1. (100) RhRu surface (C2), 9.1 Å film: LDA work function φ 5.12 eV